Q: What does PBE give for orthorhombic silica (SiO₂) in Pna2₁ (+3% uniaxial strain along [001])?
A: The electron band mass is 0.56 m_e.
In the lab, SiO2 (amorphous) shows an electron mass of 0.5 m_e (film, tunnelling effective mass, thermally grown thin oxide, Fowler-Nordheim tunnelling).